- triclinic C14H12MnN2O4S (space group P-1): r²SCAN+rVV10 ΔH_f -0.31 eV per atom
- orthorhombic PbTe (lead monotelluride) (space group Cmcm): r²SCAN+rVV10 second-order elastic constant C44 12.2 GPa, second-order elastic constant C55 57.4 GPa, second-order elastic constant C66 -0.2 GPa
- tetragonal YRh2Si2 (space group P4/nmm): r2SCAN meta-GGA Re ε_r at 633 nm wavelength -0.42, imaginary part of the dielectric function at 633 nm 13
- cubic CrFeSb (space group F-43m): r2SCAN meta-GGA L* 71, color coordinate a* -2, colour coordinate b* -4, metric chroma C*_ab 5
- Ca(HSeO4)2·H2O (space group P21/c): r²SCAN+rVV10 hole effective mass perpendicular to the bc plane 2.7 m₀, b-axis hole mass m_h,b 3.3 m₀
- Be(BH4)2 (space group C2/c): HSE06 hybrid DFT theoretical E_gap 7.74 eV
- rhombohedral BiScIn2O6 (space group R3): r2SCAN meta-GGA electron occupation of the 5s subshell per indium atom 0.6, occupied In 5s band center relative to the valence band maximum -5.42 eV, electron occupation of the 5p subshell per indium atom 0.7, occupied In 5p band center relative to the valence band maximum -3.69 eV, electron occupation of the 2p subshell per oxygen atom 5.0, occupied O 2p band center relative to the valence band maximum -2.64 eV
- trigonal AcH2At (space group P-3m1): HSE06 hybrid DFT theoretical E_gap 3.18 eV
- monoclinic Cs2NaTiF6 (space group C2/m): HSE06 hybrid DFT max. abs. magnetic moment per Ti atom (within atomic spheres) 0.73 μ_B
- SrRhBi2 (space group Cmcm): r²SCAN+rVV10 hyperbolic bandwidth 0.00 eV, mean imaginary dielectric constant ε₂ due to interband transitions at wavelengths of 800 to 2500 nm 30
- tetragonal RbYSe4 (space group P4/nbm): HSE06 hybrid DFT theoretical min. direct gap 2.11 eV, theoretical SOC-corrected band gap 1.25 eV
- Rb2TlAlSb2 (space group Ibam): r²SCAN+rVV10 effective electron mass in the a direction 0.20 m₀, electron effective mass along c 0.33 m₀, conduction-band effective mass along b 8.1 m₀
- monoclinic Ca2Ag (space group C2/m): r2SCAN meta-GGA L* 88, color coordinate a* 2, colour coordinate b* 5, metric chroma C*_ab 6
- PbFe2(AsO4)2(OH)2 (space group C2/m): r²SCAN+U avg. Bader charge (Pb) 1.54 e, avg. Bader charge (Fe) 2.00 e, avg. Bader charge (H) 0.63 e, avg. Bader charge (As) 2.81 e, avg. Bader charge (O) -1.24 e
- ThWO4(TeO3) (space group P21/c): r2SCAN meta-GGA r2SCAN band gap before spin-orbit correction 3.74 eV
- tetragonal TaNb5Rh2 (space group P-4m2): r2SCAN meta-GGA unscreened Drude ħω_p 3.80 eV, minimum principal-axis bare plasma energy ħω_p,min 3.73 eV, energy of the lowest-lying plasmon 10.48 eV, Q_LSP (−ε′/ε″) at 633 nm 0.15, solar absorptance of an opaque sample 33 %, light transmittance τ_v of a 10 nm layer 11 %
- monoclinic RhZnAl3 (space group P21/c): r2SCAN meta-GGA volume 14.9 Å³/atom
- triclinic Fe3CrV2(PO4)6 (space group P1): r²SCAN+U electron occupation of the 3d subshell per iron atom 5.6, occupied Fe 3d band center relative to the valence band maximum -6.16 eV, electron occupation of the 3d subshell per chromium atom 4.0, occupied Cr 3d band center relative to the valence band maximum -2.26 eV, electron occupation of the 3d subshell per vanadium atom 3.0, occupied V 3d band center relative to the valence band maximum -2.12 eV
- BaAuZnGe2 (space group I-4m2): r2SCAN meta-GGA Ba 5d partial density of states at the Fermi level per eV per Ba atom 0.34, Au 5d partial density of states at the Fermi level per eV per Au atom 0.11, Zn 3d partial density of states at the Fermi level per eV per Zn atom 0.011, Ge 4s partial density of states at the Fermi level per eV per Ge atom 0.026, Ge 4p partial density of states at the Fermi level per eV per Ge atom 0.37
- orthorhombic C2H9GeNO (space group Pnma): r²SCAN+rVV10 magnitude of C_Q(Ge) 92.1 MHz, highest zero-field quadrupole resonance frequency of the Ge nuclei 15.3 MHz, C-site V_zz 2.28 ×10²¹ V/m², C quadrupolar asymmetry parameter η_Q 0.05, O-site V_zz 21.1 ×10²¹ V/m², O quadrupolar asymmetry parameter η_Q 0.72
- hexagonal Co3Ru (space group P63/mmc): r2SCAN meta-GGA avg. Bader charge (Co) 0.10 e, avg. Bader charge (Ru) -0.31 e
- monoclinic (NH4)2SO3·H2O (space group P21/c): r²SCAN+rVV10 nearest-neighbour bond length d(H–O) 0.98 angstrom, nearest-neighbour bond length d(N–H) 1.03 angstrom, nearest-neighbour bond length d(S–O) 1.53 angstrom
- cubic potassium metaantimonate: HSE06 hybrid DFT theoretical min. direct gap 3.88 eV, theoretical SOC-corrected band gap 3.88 eV, theoretical min. direct gap (incl. SOC) 3.88 eV
- monoclinic La4OsPtBr2 (space group P2/m): r²SCAN+rVV10 electron occupation of the 5d subshell per platinum atom 8.8, band center ε_5d − E_F of occupied Pt states -3.90 eV, electron occupation of the 4p subshell per bromine atom 5.4, band center ε_4p − E_F of occupied Br states -5.69 eV